Task: estimate the r²SCAN result for Li2Pb3NpS6 [C2/m].
Answer: electron density of states mass 9.5 m_e, effective density of conduction states at 300 K 7.4e+20 per cm³, distance to the next conduction band of its spin 0.00 eV, hole mass 1.0 m_e, hole density of states mass 1.0 m_e and effective density of valence states at 300 K 2.7e+19 per cm³